Calculated properties

bare monoclinic ZrO<sub>2</sub>(001) slab, etch step *ZrF + HF(g) → *ZrF-F + H (on 1 O), where F is shared with Zr (HF splitting its H-F bond; once the site has reacted with 1 HF), 1.07 nm² cell by RPBE//r2SCAN+rVV10 (remark: not checked against measurements; the surface is metastable, as it has a lower form) => adsorption energy of the pre-reaction complex (negative if exothermic) -0.25 eV, energy change on forming the product from the separated reactants -1.63 eV
α-cristobalite SiO<sub>2</sub>(101) with a single-silanol surface concentration of 4.9 × 10¹⁴ cm⁻², reaction Y-O-H* + ZnEt2 → Y-O-ZnEt* + C2H6 (next cycle's ligand exchange; following O-H* + YCp3 → O-Y(C5H5)2* + CpH and then O-Y(C5H5)2* + H2O → O-Y(C5H5)(OH)* + CpH and then O-Y(C5H5)(OH)* + H2O → O-Y(OH)2* + CpH; the grafted Y is bonded to three O and one OH of the surface), 1.63 nm² cell by HSE06-D3(BJ)//r2SCAN+rVV10 (remark: not checked against measurements; a surface group had already gained or lost an atom, unlike in the equation; the reference surface relaxed to a lower form; the starting fragment isn't quite the equation's) => energy of adsorption of the unreacted species (exothermic taken as negative) -1.00 eV, overall reaction energy ΔE (isolated reactants → isolated products) -1.06 eV, relative energy of the adsorbed product state before desorption (separated reactants = 0) -1.35 eV, gaseous product desorption energy 0.29 eV
β-Si<sub>3</sub>N<sub>4</sub>(0001) with surface group densities of 6.0 nm⁻² for NH<sub>2</sub> and 6.0 nm⁻² for NH, etch step (*N)2ZrF2 + HF(g) → (*N)ZrF3 + *NH (HF breaking the Zr-N back bond; once the site has reacted with 1 HF; Zr in place of the reacting Si atom; the site also has a dative bond to *NH; the site also has a dative bond to *NH2), 1.50 nm² cell by rev-vdW-DF2//r2SCAN+rVV10 (remark: not checked against measurements) => adsorption energy of the pre-reaction complex (negative if exothermic) -0.80 eV, energy change on forming the product from the separated reactants -1.31 eV
clean silicon (001) surface with a 2×1 reconstruction, reaction H2S(g) → SH* + H* (dissociative adsorption) at neighbouring atoms of two dimers in one row (bare Si and bare Si), 2.36 nm² cell by RPBE//r2SCAN+rVV10 (remark: not checked against measurements) => precursor-state adsorption energy before reaction (negative = bound) -0.49 eV
F-covered amorphous HfO<sub>2</sub> (6.7 F atoms/nm²), etch step *HfF4 + HF(g) → *HfF4-F + H (on 1 O), where F is shared with Hf (HF splitting its H-F bond), at a site where one Hf atom starts bonded to O at 1.96, O at 2.03, O at 2.03, F at 2.16, F at 2.18, F at 2.25, F at 2.43 Å, 1.19 nm² cell by rev-vdW-DF2//r2SCAN+rVV10 (remark: not checked against measurements; one patch of a glass that a learned potential made; one site of one small amorphous model; the surface is metastable, as it has a lower form) => adsorption energy of the unreacted molecule (negative = exothermic) -0.98 eV
bare amorphous InGaZnO4, etch step COF2(g) → COF (on 1 Ga and 1 O) + F (on 2 Zn), with the surface's O-Ga and In-O formed (COF2 breaking its C-F bond), 1.16 nm² cell by RPBE//r2SCAN+rVV10 (remark: not checked against measurements; one patch of a glass that a learned potential made; the adsorbed state is a chemically bound adduct; the path starts from an adduct) => adsorption energy of the pre-reaction complex (negative if exothermic) 0.24 eV
fluorinated α-Al2O3(0001), with 15.3 F per nm², ligand transfer F* + SiCl4 → Cl* + SiFCl3, which hands Cl to a top Al atom (originally bonded to 3 O and 3 F; already with 2 Cl in place of as many F), 1.37 nm² cell by HSE06-D3(BJ)//r2SCAN+rVV10 (remark: not checked against measurements) => adsorption energy of the unreacted molecule (negative = exothermic) -0.48 eV
bare Ge(111)-(2×2) surface with adatoms, reaction NH3(g) → NH2* + H* (dissociative adsorption; NH2 goes to the Ge adatom and H to the Ge rest atom) at an adatom and the nearest rest atom (bare Ge and bare Ge), 1.66 nm² cell by RPBE//r2SCAN+rVV10 (remark: not checked against measurements) => precursor-state adsorption energy before reaction (negative = bound) -0.12 eV, E(product) − E(separated reactants) 0.02 eV